Computed values

When an O atom (bonded to 1 H at 1.02 Å and 2 Ga at 1.86 to 2.02 Å; bonded to the added H; 4.2 Å into the amorphous InGaZnO4 from the interface) at a Ga vacancy with added H (charge -2; 3.0 Å into the amorphous InGaZnO4 from the interface) in a stack of amorphous SiO2 on amorphous InGaZnO4 is calculated with HSE06 hybrid DFT (remark: one small model of the interface; includes a wider rearrangement of the stack), the IAO partial charge on O in the ground state is -0.72 e. When an O atom (bonded to 2 Si at 1.60 to 1.63 Å with an angle of 158°; 3.5 Å from the defect's centre; 1.0 Å into the Si from the interface) at a Si dangling bond (backed by three Si, a model of the Pb1 centre) with added O (charge 0; spin moment 1 μB; 0.6 Å into the Si from the interface) in a stack of SiO2-covered Si(001) is calculated with HSE06 hybrid DFT (remark: one small model of the interface; the defect has rebonded away from its first site), the IAO partial charge on O in the ground state is -0.90 e. When an O atom (bonded to 2 Si at 1.65 to 1.86 Å, 1 La at 2.46 Å and 1 Hf at 2.58 Å; bonded to the added La; 0.5 Å into the amorphous SiO2 from the interface) at an O vacancy with 2 La in place of Hf and Zr beside it (charge -2; 0.8 Å into the orthorhombic Hf0.5Zr0.5O2 from the interface) in a stack of orthorhombic-phase (100) Hf0.5Zr0.5O2 on top of a-SiO2 is calculated with HSE06 hybrid DFT (remark: one small model of the interface; the alloy is an ordered stand-in), the IAO partial charge on O in the ground state is -0.84 e. We ran HSE06 hybrid DFT on an O atom (bonded to 2 Si at 1.65 to 1.69 Å with an angle of 144°; 1.1 Å from the defect's centre; 0.4 Å into the 4H-SiC from the interface at the Si face (0001) of 4H-SiC) at a C vacancy (charge 0; 1.3 Å into the 4H-SiC from the interface at the Si face (0001) of 4H-SiC) in a stack of SiO2 on polar 4H-SiC surfaces (remark: one small model of the interface; atoms move off their sites) and found that its IAO partial charge on O in the ground state is -0.88 e.